Calculated properties

| formula | space group | theory | formation energy by the RPA [eV per atom] | cohesive energy by the RPA [eV per atom] | observed |
|---|---|---|---|---|---|
| PdH | Fm-3m, #225 | the RPA on formation and cohesion (on PBEsol's orbitals) | 0.00 | 2.94 | cohesive energy 3.29 eV per atom |